Simulation summary

Task: estimate the r²SCAN result for Lu2YMg3 in P-3m1.
Answer: ρ 5.37 g/cm^3, formation energy ΔEcp relative to the most competing phases 1 meV per atom, E_coh 3.05 eV per atom and DOS at EF 1.05 per eV per atom